First-principles data

The band of the O-H stretch of OH bonded to Si (one mode per cell) at the reacting site before the step O-SiMe3* + SiH2Cl2 → O-SiH2Cl* + SiMe3Cl (earlier: SiMe3(NMe2) binds at O-H and loses NMe2 as HNMe2) on (101) surface of α-cristobalite SiO₂ with 4.9 Q³ silanols/nm² (simulation cell of 1.6 nm²) was studied in DFT-PBEsol (remark: not checked against measurements), where its infrared intensity (per cell, field normal to the surface) equals 30 km/mol.